First-principles data

a film of orthorhombic MoO₃(100) on trigonal Si₃N₄(101̄0) was studied in r²SCAN+rVV10, where its work of interfacial separation equals 1.21 J/m², its closest atomic contact across the interface equals 1.63 angstrom and its interface dipole potential step ΔV equals 0.888 eV.
a film of zircon-type ZrSiO₄(110) on rhombohedral ZnSnF₆(112̄0) was studied in r²SCAN+rVV10, where its work of interfacial separation equals 1.05 J/m², its closest atomic contact across the interface equals 1.94 angstrom and its interface dipole potential step ΔV equals -1.08 eV.
Within r²SCAN+rVV10 with HSE06 band edges, Pbam PbZrO3(001) on I-42d CuGaSe2(101) is found to have a ΔEv (PbZrO₃ relative to CuGaSe₂) of -1.88 eV and a ΔEc (PbZrO₃ relative to CuGaSe₂) of 0.286 eV.
a film of tetragonal Ti₅Te₄(110) on stannite Cu₂CdGeTe₄(110) was studied in r²SCAN+rVV10 (remark: this method failed a lab check: work of separation), where its work of interfacial separation equals 0.721 J/m².
Within r²SCAN+rVV10, a film of cubic LaRh₂(110) on orthorhombic GeSe(001) is found to have a closest atomic contact across the interface of 2.38 angstrom and an interface dipole potential step ΔV of -1.53 eV.
a film of tetragonal TiAl(110) on rhombohedral Ba₂NF(101̄4) was studied in r²SCAN+rVV10, where its closest atomic contact across the interface equals 1.85 angstrom and its interface dipole potential step ΔV equals 3.17 eV.
a film of tetragonal Na₂HgO₂(001) on cubic Ge(111) was studied in r²SCAN+rVV10, where its work of interfacial separation equals 0.972 J/m², its closest atomic contact across the interface equals 1.74 angstrom and its interface dipole potential step ΔV equals -0.937 eV.
cubic ordered W₀.₈₇₅Mo₀.₁₂₅ (space group No. 229) was studied in r2SCAN, where its volumetric mass density equals 18.06 g/cm^3, its decomposition energy (negative if stable) equals 8 meV atom⁻¹, its crystal binding energy relative to isolated atoms equals 7.67 eV per atom and its DOS at the Fermi level equals 0.38 per eV per atom.